Q: What does PBE0-D3(BJ)/SMD//B3LYP-D4 with no outer waters give for the aqueous conversion of [Co(OH)(H2O)5]⁺ (octahedral, quartet) to [Co(OH)(H2O)3]⁺ (tetrahedral, quartet) (water in the balanced reaction taken as liquid) (remark: not checked against measurements)?
A: The standard free energy change ΔG° at 25 °C is 6.9 kJ mol⁻¹.

Task: estimate the PBE0-D3(BJ)/SMD//B3LYP-D4 with no outer waters result for the aqueous conversion of [Si(H2SiO4)(OH)3]⁻ (tetrahedral, singlet, ligand bound by 1 O, protonated at O ×2) to [Si(H3SiO4)(OH)4]⁻ (trigonal bipyramidal, singlet, ligand bound by 1 O, protonated at O ×3) (balanced by liquid water; ligand, in any protonation state: silicate) (remark: not checked against measurements).
Answer: standard free energy change ΔG° at 25 °C 18.5 kJ mol⁻¹

Task: estimate the LC-ωPBE-D3(BJ)/SMD//B3LYP-D4 with no outer waters result for the aqueous conversion of [WO2Cl2(OH)(H2O)]⁻ (distorted octahedral, singlet) to [WO2Cl2(OH)]⁻ (square pyramidal, singlet) (water in the balanced reaction taken as liquid) (remark: not checked against measurements).
Answer: standard free energy change ΔG° at 25 °C 5.3 kJ mol⁻¹

Task: estimate the ωB97M-V/SMD//B3LYP-D4 with no outer waters result for the aqueous conversion of [Zn(C6H5N3)(H2O)5]²⁺ (octahedral, singlet, ligand bound by 1 ring N, protonated at ring N) to [Zn(C6H5N3)(H2O)4]²⁺ (trigonal bipyramidal, singlet, ligand bound by 1 ring N, protonated at ring N) (balanced by liquid water; ligand, in any protonation state: benzotriazole) (remark: not checked against measurements).
Answer: standard free energy change ΔG° at 25 °C 11.6 kJ mol⁻¹

Task: estimate the ωB97M-V/SMD//B3LYP-D4 with 12 explicit outer waters and a learned potential's vibrations result for the aqueous conversion of [Cu(C2H7NO)(OH)(H2O)2]⁺ (square pyramidal, doublet, ligand bound by 1 alcohol OH and 1 amine N, protonated at coordinated alcohol O) to [Cu(C2H6NO)(H2O)3]⁺ (square pyramidal, doublet, ligand bound by 1 alcohol O and 1 amine N) (balanced by liquid water; ligand, in any protonation state: ethanolamine) (remark: not checked against measurements; unsure by about 10 kJ/mol).
Answer: standard free energy change ΔG° at 25 °C 3.0 kJ mol⁻¹

Q: What does LC-ωPBE-D3(BJ)/SMD//B3LYP-D4 with no outer waters give for the aqueous conversion of [Ti(C6H5O7)(OH)(H2O)2] (distorted octahedral, singlet, ligand bound by 1 alcohol O and 2 carboxyl O, protonated at carboxyl O) to [Ti(C6H6O7)(OH)2(H2O)2] (octahedral, singlet, ligand bound by 1 alcohol O and 1 carboxyl O, protonated at carboxyl O ×2) (balanced by liquid water; ligand, in any protonation state: citrate) (remark: not checked against measurements)?
A: The standard free energy change ΔG° at 25 °C is 19.3 kJ mol⁻¹.

Q: What does LC-ωPBE-D3(BJ)/SMD//B3LYP-D4 with no outer waters give for the aqueous conversion of [In(C3H6NO3)(H2O)4]²⁺ (octahedral, singlet, ligand bound by 1 amine N and 1 carboxyl O, protonated at alcohol O) to [In(C3H6NO3)(H2O)5]²⁺ (capped octahedral, singlet, ligand bound by 1 amine N and 1 carboxyl O, protonated at alcohol O) (balanced by liquid water; ligand, in any protonation state: L-serinate) (remark: not checked against measurements)?
A: The standard free energy change ΔG° at 25 °C is 33.3 kJ mol⁻¹.

Q: What does r²SCAN-D4/SMD//B3LYP-D4 with no outer waters give for the aqueous conversion of [B(HO2)(OH)3]⁻ (tetrahedral, singlet, ligand bound by 1 O, protonated at O) to [BO(HO2)(OH)]⁻ (trigonal planar, singlet, ligand bound by 1 O, protonated at O) (balanced by liquid water; ligand, in any protonation state: peroxide) (remark: not checked against measurements)?
A: The standard free energy change ΔG° at 25 °C is 18.1 kJ mol⁻¹.

Task: estimate the ωB97M-V/SMD//B3LYP-D4 with 12 explicit outer waters and a learned potential's vibrations result for the aqueous conversion of [Al(C4H5O6)(H2O)4]²⁺ (octahedral, singlet, ligand bound by 1 alcohol OH and 1 carboxyl O, protonated at alcohol O, carboxyl O and coordinated alcohol O) to [Al(C4H5O6)(H2O)5]²⁺ (octahedral, singlet, ligand bound by 1 carboxyl O, protonated at alcohol O ×2 and carboxyl O) (balanced by liquid water; ligand, in any protonation state: L-tartrate) (remark: not checked against measurements; unsure by about 10 kJ/mol).
Answer: standard free energy change ΔG° at 25 °C 5.0 kJ mol⁻¹

Task: estimate the ωB97M-V/SMD//B3LYP-D4 with no outer waters result for the aqueous conversion of [Ba(C2H4O7P2)(H2O)6]²⁻ (distorted capped square antiprismatic, singlet, ligand bound by 3 phosphoryl O, protonated at alcohol O) to [Ba(C2H4O7P2)(H2O)5]²⁻ (dodecahedral, singlet, ligand bound by 3 phosphoryl O, protonated at alcohol O) (balanced by liquid water; ligand, in any protonation state: 1-hydroxyethane-1,1-diphosphonate) (remark: not checked against measurements).
Answer: standard free energy change ΔG° at 25 °C 11.1 kJ mol⁻¹

Task: estimate the r²SCAN-D4/SMD//B3LYP-D4 with no outer waters result for the aqueous conversion of [Ru(C4H4O6)(H2O)3] (octahedral, singlet, ligand bound by 1 alcohol OH and 2 carboxyl O, protonated at alcohol O and coordinated alcohol O) to [Ru(C4H4O6)(H2O)5] (octahedral, singlet, ligand bound by 1 carboxyl O, protonated at alcohol O ×2) (balanced by liquid water; ligand, in any protonation state: L-tartrate) (remark: not checked against measurements).
Answer: standard free energy change ΔG° at 25 °C 5.4 kJ mol⁻¹

Q: What does ωB97M-V/SMD//B3LYP-D4 with no outer waters give for the aqueous conversion of [NbO(NH2OH)(OH)3(H2O)] (distorted octahedral, singlet, ligand bound by 1 O on N, protonated at amine N) to [NbO(NH2O)(OH)2] (trigonal bipyramidal, singlet, ligand bound by 1 O on N and 1 amine N) (balanced by liquid water; ligand, in any protonation state: hydroxylamine) (remark: not checked against measurements)?
A: The standard free energy change ΔG° at 25 °C is -8.4 kJ mol⁻¹.

Q: What does r²SCAN-D4/SMD//B3LYP-D4 with no outer waters give for the aqueous conversion of [Fe(C3H5NO2S)(H2O)3]⁺ (octahedral, sextet, ligand bound by 1 amine N, 1 carboxyl O and 1 thiol S) to [Fe(C3H6NO2S)(OH)(H2O)2]⁺ (trigonal bipyramidal, sextet, ligand bound by 1 carboxyl O and 1 thiol S, protonated at amine N) (balanced by liquid water; ligand, in any protonation state: L-cysteinate) (remark: not checked against measurements; a ligand is largely a radical, so the oxidation state is only formal)?
A: The standard free energy change ΔG° at 25 °C is 18.7 kJ mol⁻¹.

Q: What does r²SCAN-D4/SMD//B3LYP-D4 with no outer waters give for the aqueous conversion of [Y(NH3)(OH)(H2O)6]²⁺ (dodecahedral, singlet) to [Y(NH3)(OH)(H2O)5]²⁺ (capped octahedral, singlet) (water in the balanced reaction taken as liquid) (remark: not checked against measurements)?
A: The standard free energy change ΔG° at 25 °C is 0.6 kJ mol⁻¹.

Task: estimate the LC-ωPBE-D3(BJ)/SMD//B3LYP-D4 with no outer waters result for the aqueous conversion of [Hf(H3SiO4)(OH)(H2O)5]²⁺ (distorted pentagonal bipyramidal, singlet, ligand bound by 1 O, protonated at O ×3) to [Hf(H3SiO4)(OH)(H2O)6]²⁺ (dodecahedral, singlet, ligand bound by 1 O, protonated at O ×3) (balanced by liquid water; ligand, in any protonation state: silicate) (remark: not checked against measurements).
Answer: standard free energy change ΔG° at 25 °C 15.2 kJ mol⁻¹

Q: What does ωB97M-V/SMD//B3LYP-D4 with 12 explicit outer waters and a learned potential's vibrations give for the aqueous conversion of [Co(C2H7NO)(OH)(H2O)3]⁺ (octahedral, quartet, ligand bound by 1 alcohol OH and 1 amine N, protonated at coordinated alcohol O) to [Co(C2H7NO)(OH)(H2O)4]⁺ (octahedral, quartet, ligand bound by 1 amine N, protonated at alcohol O) (balanced by liquid water; ligand, in any protonation state: ethanolamine) (remark: not checked against measurements; unsure by about 10 kJ/mol)?
A: The standard free energy change ΔG° at 25 °C is 14.0 kJ mol⁻¹.

Task: estimate the PBE0-D3(BJ)/SMD//B3LYP-D4 with no outer waters result for the aqueous conversion of [CeF(H2O)7]³⁺ (square antiprismatic, singlet) to [CeF(H2O)8]³⁺ (tricapped trigonal prismatic, singlet) (water in the balanced reaction taken as liquid) (remark: not checked against measurements).
Answer: standard free energy change ΔG° at 25 °C 8.7 kJ mol⁻¹

Task: estimate the LC-ωPBE-D3(BJ)/SMD//B3LYP-D4 with no outer waters result for the aqueous conversion of [Co(H3SiO4)(H2O)5]²⁺ (octahedral, singlet, ligand bound by 1 O, protonated at O ×3) to [Co(H3SiO4)(H2O)5]²⁺ (octahedral, quintet, ligand bound by 1 O, protonated at O ×3) (ligand, in any protonation state: silicate) (remark: not checked against measurements).
Answer: standard free energy change ΔG° at 25 °C 3.3 kJ mol⁻¹

Task: estimate the PBE0-D3(BJ)/SMD//B3LYP-D4 with no outer waters result for the aqueous conversion of [In(C2H5O7P2)(OH)(H2O)3]⁻ (octahedral, singlet, ligand bound by 2 phosphoryl O, protonated at alcohol O and phosphoryl O) to [In(C2H5O7P2)(OH)(H2O)2]⁻ (octahedral, singlet, ligand bound by 3 phosphoryl O, protonated at alcohol O and phosphoryl O) (balanced by liquid water; ligand, in any protonation state: 1-hydroxyethane-1,1-diphosphonate) (remark: not checked against measurements).
Answer: standard free energy change ΔG° at 25 °C 21.1 kJ mol⁻¹

Task: estimate the r²SCAN-D4/SMD//B3LYP-D4 with no outer waters result for the coordination change from octahedral [SnF3(OH)2(H2O)]⁻ to trigonal bipyramidal [SnF3(OH)2]⁻ in aqueous medium (spin multiplicity 1 for both) (water in the balanced reaction taken as liquid) (remark: not checked against measurements).
Answer: standard free energy change ΔG° at 25 °C 16.6 kJ mol⁻¹

Task: estimate the r²SCAN-D4/SMD//B3LYP-D4 with no outer waters result for the aqueous conversion of [In(C6H4O2)2(H2O)2]⁻ (octahedral, singlet, ligand bound by 4 phenolic O) to [In(C6H4O2)2(H2O)]⁻ (square pyramidal, singlet, ligand bound by 4 phenolic O) (balanced by liquid water; ligand, in any protonation state: catecholate) (remark: not checked against measurements).
Answer: standard free energy change ΔG° at 25 °C 10.7 kJ mol⁻¹

Task: estimate the ωB97M-V/SMD//B3LYP-D4 with 12 explicit outer waters and a learned potential's vibrations result for the aqueous conversion of [Mg(NH2OH)(H2O)5]²⁺ (octahedral, singlet, ligand bound by 1 O on N, protonated at amine N) to [Mg(NH2OH)(H2O)5]²⁺ (octahedral, singlet, ligand bound by 1 amine N, protonated at O on N) (ligand, in any protonation state: hydroxylamine) (remark: not checked against measurements; unsure by about 10 kJ/mol).
Answer: standard free energy change ΔG° at 25 °C 4.0 kJ mol⁻¹

Task: estimate the r²SCAN-D4/SMD//B3LYP-D4 with no outer waters result for the aqueous conversion of [Ru(C3H3O4)(H2O)4]²⁺ (octahedral, doublet, ligand bound by 2 carboxyl O, protonated at carboxyl O) to [Ru(C3H3O4)(H2O)5]²⁺ (octahedral, doublet, ligand bound by 1 carboxyl O, protonated at carboxyl O) (balanced by liquid water; ligand, in any protonation state: malonate) (remark: not checked against measurements).
Answer: standard free energy change ΔG° at 25 °C 3.1 kJ mol⁻¹

Q: What does ωB97M-V/SMD//B3LYP-D4 with no outer waters give for the aqueous conversion of [Zn(C3H3O4)(H2O)5]⁺ (octahedral, singlet, ligand bound by 1 carboxyl O, protonated at carboxyl O) to [Zn(C3H3O4)(H2O)4]⁺ (trigonal bipyramidal, singlet, ligand bound by 1 carboxyl O, protonated at carboxyl O) (balanced by liquid water; ligand, in any protonation state: malonate) (remark: not checked against measurements)?
A: The standard free energy change ΔG° at 25 °C is 7.7 kJ mol⁻¹.

Task: estimate the LC-ωPBE-D3(BJ)/SMD//B3LYP-D4 with no outer waters result for the aqueous conversion of [Cu(NH3)3(H2O)2]²⁺ (square pyramidal, doublet) to [Cu(NH3)3(H2O)3]²⁺ (octahedral, doublet) (water in the balanced reaction taken as liquid) (remark: not checked against measurements).
Answer: standard free energy change ΔG° at 25 °C 6.8 kJ mol⁻¹

Q: What does r²SCAN-D4/SMD//B3LYP-D4 with no outer waters give for the aqueous conversion of [Ce(C2H3O2)(H2O)7]²⁺ (tricapped trigonal prismatic, doublet, ligand bound by 2 carboxyl O) to [Ce(C2H3O2)(H2O)8]²⁺ (capped square antiprismatic, doublet, ligand bound by 1 carboxyl O) (balanced by liquid water; ligand, in any protonation state: acetate) (remark: not checked against measurements; Ce's f orbital was held fixed, which can move it by several kJ/mol)?
A: The standard free energy change ΔG° at 25 °C is -1.5 kJ mol⁻¹.

Task: estimate the ωB97M-V/SMD//B3LYP-D4 with no outer waters result for the aqueous conversion of [Sb(H2PO4)(OH)2(H2O)2] (roughly square pyramidal, singlet, ligand bound by 1 phosphoryl O, protonated at phosphoryl O ×2) to [Sb(H2PO4)(OH)2] (trigonal pyramidal, singlet, ligand bound by 1 phosphoryl O, protonated at phosphoryl O ×2) (balanced by liquid water; ligand, in any protonation state: phosphate) (remark: not checked against measurements).
Answer: standard free energy change ΔG° at 25 °C -6.4 kJ mol⁻¹

Task: estimate the LC-ωPBE-D3(BJ)/SMD//B3LYP-D4 with no outer waters result for the aqueous conversion of [Ga(C2H4NO2)(OH)(H2O)3]⁺ (octahedral, singlet, ligand bound by 1 amine N and 1 carboxyl O) to [Ga(C2H4NO2)(OH)(H2O)2]⁺ (trigonal bipyramidal, singlet, ligand bound by 1 amine N and 1 carboxyl O) (balanced by liquid water; ligand, in any protonation state: glycinate) (remark: not checked against measurements).
Answer: standard free energy change ΔG° at 25 °C 11.2 kJ mol⁻¹

Task: estimate the ωB97M-V/SMD//B3LYP-D4 with no outer waters result for the aqueous conversion of [WO(C6H6O7)(OH)2] (distorted octahedral, singlet, ligand bound by 1 alcohol O and 2 carboxyl O, protonated at carboxyl O ×2) to [WO(C6H6O7)(OH)2(H2O)] (octahedral, singlet, ligand bound by 1 alcohol O and 1 carboxyl O, protonated at carboxyl O ×2) (balanced by liquid water; ligand, in any protonation state: citrate) (remark: not checked against measurements).
Answer: standard free energy change ΔG° at 25 °C 24.3 kJ mol⁻¹

Q: What does r²SCAN-D4/SMD//B3LYP-D4 with no outer waters give for the aqueous conversion of [La(C2H3O2)(H2O)8]²⁺ (tricapped trigonal prismatic, singlet, ligand bound by 1 carboxyl O) to [La(C2H3O2)(H2O)7]²⁺ (tricapped trigonal prismatic, singlet, ligand bound by 2 carboxyl O) (balanced by liquid water; ligand, in any protonation state: acetate) (remark: not checked against measurements)?
A: The standard free energy change ΔG° at 25 °C is -3.6 kJ mol⁻¹.

Q: What does ωB97M-V/SMD//B3LYP-D4 with no outer waters give for the aqueous conversion of [Sc(OH)4(H2O)2]⁻ (distorted octahedral, singlet) to [Sc(OH)4(H2O)]⁻ (trigonal bipyramidal, singlet) (water in the balanced reaction taken as liquid) (remark: not checked against measurements)?
A: The standard free energy change ΔG° at 25 °C is -15.8 kJ mol⁻¹.

Task: estimate the PBE0-D3(BJ)/SMD//B3LYP-D4 with no outer waters result for the aqueous conversion of [Sr(C6H4O2)(H2O)6] (distorted dodecahedral, singlet, ligand bound by 2 phenolic O) to [Sr(C6H4O2)(H2O)7] (capped square antiprismatic, singlet, ligand bound by 2 phenolic O) (balanced by liquid water; ligand, in any protonation state: catecholate) (remark: not checked against measurements).
Answer: standard free energy change ΔG° at 25 °C 5.3 kJ mol⁻¹